r²SCAN-D4//ωB97X-D3(BJ) predicts that gaseous Si(SiH3)2 (name: bis(silyl)silicon) has a triplet energy relative to the singlet (without ZPE) of 0.11 eV.

B2GP-PLYP-D3(BJ)//ωB97X-D3(BJ) predicts that the gas-phase dissociative electron attachment e⁻ + SnMe3(NH2) → SnMe3⁻ + NH2 (remark: not checked against measurements) has a 0 K thermochemical limit for the reaction of 1.71 eV.

transition-state theory on r²SCAN+rVV10 predicts that the ligand transfer F* + BCl3 → Cl* + BFCl2, which hands Cl to a top Zr atom (originally bonded to 6 F; already with 2 Cl in place of as many F) on β-ZrF4(100) (1.54 nm² cell) (remark: this method missed its lab check on barriers) has a log10 of the reaction rate per free site (s⁻¹) from the gas at 1 Torr and 150 °C of -4.1, a log10 of the reaction rate per free site (s⁻¹) from the gas at 1 Torr and 250 °C of -3.1, a log10 of the reaction rate per free site (s⁻¹) from the gas at 1 Torr and 350 °C of -2.4, a log10 of the rate constant (s⁻¹) from the adsorbed state at 150 °C of 1.1, a log10 of the rate constant (s⁻¹) from the adsorbed state at 250 °C of 3.2 and a log10 of the rate constant (s⁻¹) from the adsorbed state at 350 °C of 4.6.

r²SCAN predicts that an O atom (bonded to 2 In and 1 Ga; 3.34 Å from the defect) at an O vacancy (charge 0; the missing O was bonded to 2 In and 2 Zn; nearest metals In at 1.4 Å, Zn at 1.8 Å, Zn at 2.6 Å, In at 2.6 Å and Zn at 3.1 Å) in a-In–Ga–Zn–O with cation ratio In:Ga:Zn = 5:1:3 (remark: such values missed their lab check; a learned potential made the glass) has a ¹⁷O NMR quadrupolar coupling parameter C_Q of 5.87 MHz and a ηQ of 0.25.

r²SCAN+rVV10 predicts that Be-doped wurtzite Al0.67Sc0.33N with 6.25% cation substitution and compensating N vacancies on 2.08% of N sites (stress-free, single Al29Sc16Be3N47 special quasirandom structure, collective polarization reversal through the hexagonal-BN-like intermediate) has a V‡ per cation site of 21.83 Å3, a (c/a)_TS of 1.295 and a calculated band gap Eg (at the transition state) of 1.01 eV.

transition-state theory on ωB97M(2)//PBE0-D3(BJ) gives the gas-phase reaction Y(EtCp)3 + HF → Y(EtCp)2F + EtCpH (remark: not checked against measurements; the reactants first form a complex; the barrier from the reactants' complex may be much higher) a base-10 logarithm of the per-molecule reaction rate in s⁻¹ at 200 °C and p(co-reactant) = 100 Pa of 4.6, a base-10 logarithm of the per-molecule reaction rate in s⁻¹ at 300 °C and p(co-reactant) = 100 Pa of 4.2 and a base-10 logarithm of the per-molecule reaction rate in s⁻¹ at 400 °C and p(co-reactant) = 100 Pa of 3.9.

r²SCAN+rVV10 gives Ni_1 on W(100) (remark: this method missed its lab check on metal adatoms; the program warned about an electronic state; the slab's magnetism may be an artefact) an adatom adsorption energy, E_ads = E(slab+atom) − E(slab) − E(atom) of -5.098 eV.

r²SCAN-D4//ωB97X-D3(BJ) gives the gas-phase ion-pair formation e⁻ + IrCp(CO)(PF3) → IrCp(PF3)⁻ + CO⁺ + e⁻ (remark: not checked against measurements) a 0 K thermochemical limit for the reaction of 15.31 eV.

r²SCAN gives the complex formed by Ga-site Si and a N interstitial (Si_Ga–N_i) in GaN (charge 0, Cs symmetry, local vibrational mode: the 4th highest of 11, mainly a stretch of N-Si) a ²⁸Si→³⁰Si isotope shift of the harmonic frequency for the defect's Si atom of -5.1 cm-1 and a ν_harm(¹⁵N) − ν_harm(¹⁴N) for substitution of one N at a distance of 1.77 Å from the defect Si of -16.9 cm-1.

r²SCAN + T-matrix and Boltzmann transport gives interstitial Mg in zinc-blende InP (F-43m) (charge +2, no free-carrier scattering, 1e20 defects/cm³) (remark: this method missed its lab check on dopants that give free carriers; the defect's scattering is probably a little low) a phonon thermal conductivity at 300 K with mean free paths limited to 20 nm by boundary scattering of 3.51 W/(m K), a phonon thermal conductivity at 300 K with mean free paths limited to 100 nm by boundary scattering of 7.73 W/(m K) and a phonon thermal conductivity at 300 K with mean free paths limited to 1000 nm by boundary scattering of 17.1 W/(m K).

r²SCAN+rVV10 predicts that the reaction Si(nBu)(OH)3 → Si(nBu)(OH)2* + OH* (Si(nBu)(OH)3 = butyltrihydroxysilane) on bare TiN(100) (1.16 nm² cell) has a Bader charge on the reacting Si atom in the transition state of 3.15 e and a Bader charge on the reacting O atom in the transition state of -1.30 e.

RPBE on r²SCAN+rVV10 geometries predicts that a ferroelectric o-phase (Pca21) Hf0.5Zr0.5O2 (001) layer between two grounded Cu (111) contacts (8 cation planes in the ordered alloy film, lattice mismatch taken up by straining the fcc copper, sharp-interface monodomain model, polarization relative to the cubic fluorite parent) (remark: the same calculation in r2SCAN+rVV10 missed its lab check; includes any change in the interface's bonding) has a ΔφBn on switching P from pointing toward the electrode to pointing away from it of -0.44 eV.

ωB97M-V//r²SCAN+rVV10 gives the H2S/amorphous Al2O3 adsorption system with a bare substrate (coverage 0.90 × 10¹⁴ cm⁻², molecular state) (remark: not checked against measurements; one small patch, and a learned potential made the glass; at best metastable, as a reacted form is lower in r2SCAN+rVV10) a ΔE_ads (negative means binding) of -0.80 eV.

B2GP-PLYP-D3(BJ)//ωB97X-D3(BJ) predicts that the gas-phase dissociative electron attachment e⁻ + IrFCl2 → IrFCl + Cl⁻ (remark: not checked against measurements) has a 0 K thermochemical limit for the reaction of -1.01 eV.

r²SCAN gives single hydrogen atom at an oxygen vacancy site in amorphous In-Ga-Zn oxide, cation ratio In:Ga:Zn = 3:1:2 (one H–Ga bond (1.55 Å) and one H–In bond (2.35 Å), first O neighbour of H at 2.57 Å, defect in the -1 charge state) (remark: a learned potential made the glass; this method's wavenumbers just missed their lab check) a highest H vibrational frequency in the harmonic approximation of 1971 cm-1 and a Bader charge of the hydrogen atom of -0.43 e.

HSE06-D3//r²SCAN+rVV10 predicts that ZrCp2Cl2 adsorbed on α-cristobalite SiO2(101) with 4.9 single silanols per nm² (coverage 0.61 × 10¹⁴ cm⁻², molecular state) (remark: the same calculation in r2SCAN+rVV10 missed its lab check) has a ΔE_ads (negative means binding) of -1.01 eV.

ωB97M-V//ωB97X-D3(BJ) gives formation of the Cl⁺ fragment ion from gaseous InHCl⁺ by neutral loss of InH (remark: not checked against measurements) a 0 K dissociation energy of 8.35 eV.

rev-vdW-DF2 gives coplanar Cl_S–V_S defect pair in 2D 2H-WS2 (free-standing monolayer) a charge state with the lowest formation energy at midgap EF of 0.00 e.

scalar-relativistic r²SCAN gives an isolated neutral Sr–Sr atom pair (zero of energy at infinitely separated atoms, lowest electronic state obtained) (remark: not checked against measurements) a pair interaction energy at an interatomic distance of 1.3 Å of 69.66 eV, a pair interaction energy at an interatomic distance of 1.4 Å of 49.52 eV, a pair interaction energy at an interatomic distance of 1.5 Å of 35.70 eV, a pair interaction energy at an interatomic distance of 1.6 Å of 25.87 eV, a pair interaction energy at an interatomic distance of 1.8 Å of 13.90 eV and a pair interaction energy at an interatomic distance of 2 Å of 7.692 eV.

ωB97M-V//ωB97X-D3(BJ) predicts that the gas-phase dissociation BHMe2 → BMe2 + H (remark: not checked against measurements) has a BDE at 0 K of 4.46 eV.

r²SCAN predicts that a Ga atom (bonded to 5 O; 3.53 Å from the defect) at interstitial H (charge -1; as H on metal; nearest metals Ga at 1.7 Å, Ga at 1.8 Å, Ga at 2.6 Å, Ga at 3.2 Å and Ga at 3.4 Å) in non-crystalline Ga2O3 (remark: such values missed their lab check; a learned potential made the glass; usually not the lowest form at this charge) has a NQCC C_Q for Ga-71 of 9.6 MHz and a ηQ of 0.82.

PBEsol on HSE06 geometries predicts that the complex formed by Ag on a lattice site and an interstitial H atom (Ag_Si–H_i) in Si (charge -1, spin 1/2, about Cs symmetry, nucleus: Si with 4 Si at 2.36 to 2.37 Å, 3.84 Å from the atom with the most spin, mean of 2 alike) (remark: not fully relaxed) has an integrated spin magnetization in the atom's Voronoi volume of 0.032 electrons.

r²SCAN+rVV10 predicts that the RP-type layered perovskite Sr2TiO4 (stress σ = 0) (remark: not checked against measurements) has an energy relative to 1 perovskite SrTiO3 + 1 rock-salt SrO of -187.3 meV per formula unit.

r²SCAN-D4//ωB97X-D3(BJ) predicts that the gas-phase ion-pair formation e⁻ + GaCl2(Me-amd) → GaCl(Me-amd)⁺ + Cl⁻ + e⁻ (Me-amd: N,N'-dimethylacetamidinato) (remark: not checked against measurements) has a 0 K thermochemical limit for the reaction of 7.03 eV.